We ran r2SCAN meta-GGA on neutral fluorine at an interstitial site (Fᵢ) in Ba₃ZrTi₂O₉ (space group P-3m1) (supercell of 30 atoms) and found that its total magnetic moment per cell is 0.994 μB and its largest atomic spin magnetic moment is 0.214 μB.

We ran r2SCAN meta-GGA on molybdenum-site tantalum (TaMo) in beta-zinc molybdenum oxide (site fraction 1/4) and found that its total magnetic moment per cell is 1 μB and its largest atomic spin magnetic moment is 0.144 μB.

When a neutral sodium vacancy defect (VNa) (site 1 of 2) in sodium hexachloromolybdate(III) (space group P-31c) (supercell of 40 atoms) is calculated with r2SCAN meta-GGA, the total magnetic moment per cell is 11 μB and the largest atomic spin magnetic moment is 2.294 μB.

We ran optB88-vdW+SOC on nitrogen-site oxygen (ON) in Ca₂BeN₂ (space group I4/mmm) (site fraction 1/10) (remark: doubtful) and found that its total magnetic moment per cell is 0.345 μB and its largest atomic spin magnetic moment is 0.007 μB.

We ran HISS on a neutral O vacancy (next to 2 Cr and 2 Fe) in MgCr3Fe2O8 (space group R3m) (28-atom cell) and found that its total magnetic moment per cell is 16 μB and its largest atomic spin magnetic moment is 4.048 μB.

When indium-site lead (PbIn) (site 2 of 2) in Zn₃In₂Se₆ (space group R3) (site fraction 1/6) is calculated with DFT (PBEsol) (remark: doubtful), the total magnetic moment per cell is 0.250 μB and the largest atomic spin magnetic moment is 0.033 μB.

We ran PBEsol+U on a neutral V vacancy in BaV2O6 (space group C2/m) (27-atom cell) and found that its total magnetic moment per cell is 3 μB and its largest atomic spin magnetic moment is 0.967 μB.

When a neutral sodium vacancy defect (VNa) (site 1 of 2) in Na₂LiTlCl₆ (space group R3) (supercell of 40 atoms) is calculated with r2SCAN meta-GGA, the total magnetic moment per cell is 1 μB.

When niobium-site platinum (PtNb) in calcium pyroniobate (space group Fd-3m) (site fraction 1/8) is calculated with r2SCAN meta-GGA, the total magnetic moment per cell is 1 μB and the largest atomic spin magnetic moment is 0.183 μB.

When nickel-site bismuth (BiNi) in Cs₂Ni₃S₄ (space group P6₃/mmc) (site fraction 1/12) is calculated with r2SCAN meta-GGA (remark: doubtful: the moment doesn't fit the electron count, so bands are partly filled on this k-mesh), the total magnetic moment per cell is 0.750 μB and the largest atomic spin magnetic moment is 0.153 μB.

We ran r2SCAN meta-GGA on magnesium-site zirconium (ZrMg) (3-fold site) in magnesium boronitride (space group P6₃/mmc) (site fraction 1/18) (remark: doubtful) and found that its total magnetic moment per cell is 0.250 μB and its largest atomic spin magnetic moment is 0.076 μB.

When indium-site silicon (SiIn) (next to 3 P and 1 Sb) in In₂Al₄P₃Sb₃ (space group P3m1) (site fraction 1/8) is calculated with HSE06 hybrid DFT (remark: doubtful), the total magnetic moment per cell is 0.016 μB and the largest atomic spin magnetic moment is 0.004 μB.

We ran r2SCAN meta-GGA on neutral copper at an interstitial site (Cuᵢ) in Sr₂MgS₃ (space group P-3m1) (supercell of 24 atoms) (remark: doubtful) and found that its total magnetic moment per cell is 0.111 μB and its largest atomic spin magnetic moment is 0.006 μB.

When oxygen-site fluorine (FO) (3-fold site) in gadolinium orthoniobate (space group C2/c) (site fraction 1/16) is calculated with PBEsol+SOC (remark: doubtful), the total magnetic moment per cell is 26.82 μB, the largest atomic spin magnetic moment is 6.711 μB and the maximum absolute local orbital moment is 0.065 μB.

When vanadium-site tungsten (W_{V}) in tetragonal zircon bismuth orthovanadate (space group I4₁/amd) (site fraction 1/6) is calculated with r2SCAN meta-GGA, the total magnetic moment per cell is 1 μB and the largest atomic spin magnetic moment is 0.322 μB.

When a neutral Ir-on-Al antisite in Ti2Fe2IrRhAl2 (space group P-4m2) (32-atom cell) is calculated with MS1 (remark: doubtful), the total magnetic moment per cell is 2 μB.